free-standing (101) slab of polar orthorhombic (Pca21) HfO2 with 8 cation layers, c as the polar axis, 1 O removed from each side per 36 Å² cell, 2 Cl added for every O removed
functional: r2SCAN+rVV10
remark: not checked against measurements; includes the effect of the field from its faces' net charge; it may have no barrier to the lower form; only metastable
excess energy per surface area (mean of both faces, relative to the crystal and free HCl and H2O at 0 K): 1.089 J/m²
energy relative to the bulk monoclinic (P21/c) phase and free HCl and H2O at 0 K: 354.0 meV per cation
energy above the lowest structure found for this film: 71 meV per cation

amorphous In-Ga-Zn-O (In:Ga:Zn = 2:1:1), In atom (bonded to 6 O at 2.04 to 2.53 Å), sample 8, generated by quenching, no defect introduced
functional: LAK on r2SCAN geometries
remark: such values missed their lab check, which had only other elements; a learned potential made the glass
quadrupole coupling C_Q of ¹¹⁵In: -259 MHz